Q: What does r2SCAN give for Cr2Rh3 [#139]?
A: The bulk modulus K is 201 GPa.

Task: estimate the r2SCAN result for the ScHf5N6 (131) surface [#12].
Answer: vacuum work function 2.0 eV

Q: What does r2SCAN+rVV10 give for SF4 [#19]?
A: The calculated bandgap energy is 5.3 eV.

Q: What does r2SCAN give for the Mg8Tl (001) surface [#12]?
A: The vacuum work function is 3.9 eV.

Q: What does G0W0 from r2SCAN give for MgC2S2O6F6 [R-3]?
A: The one-shot GW band gap is 11.27 eV.

Task: estimate the r2SCAN+rVV10 result for the (001) surface of BaSr2O3 [Immm].
Answer: semilocal ionisation potential IP = E_vac − E_V 3.56 eV and EA (semi-local DFT) 0.69 eV

Task: estimate the r2SCAN result for ThCr2Si2-type LaCo2Si2 [I4/mmm].
Answer: E_form of the lowest-energy stoichiometric antisite pair 2.46 eV

Task: estimate the r2SCAN result for Y2MnSbO7 [#12].
Answer: mass density 5.79 g/cm³ and cohesive energy 5.89 eV per atom

Task: estimate the r2SCAN result for Y3Ni4Ga4 [#71].
Answer: G 38 GPa and Young's modulus 101 GPa

Task: estimate the HSE06 result for MgV3O9 [#15].
Answer: calculated bandgap energy 1.1 eV

Task: estimate the r2SCAN result for Mn2TaSe6 [#162].
Answer: magnetic moment per atom 0.8 μ_B/atom

Q: What does the study of a defect (r2SCAN, against HSE06's band edges) give for F replacing S in HP3-SiS2?
A: The defect formation energy at mid-gap under the most favorable growth conditions is 1.64 eV.

Task: estimate the r2SCAN+rVV10 result for Mg4Ni5Sb4 [#160].
Answer: formation energy from the elements -0.4 eV per atom

Q: What does r2SCAN give for V5GeSi2 [#140]?
A: The mean E_vac for a set of vacancies is 1.90 eV.

Q: What does r2SCAN give for the L12 Ni3Pt (111) surface?
A: The energy of adsorption of H2O (r²SCAN meta-GGA) is -0.51 eV, the energy of adsorption of NH3 (r²SCAN meta-GGA) is -0.90 eV and the E_ads(H2O) − E_ads(NH3) (r2SCAN) is 0.398 eV.

Q: What does r2SCAN give for the FeAl3Si2 (001) surface [#60] (no spin)?
A: The γ_surf is 1.4 J m-2.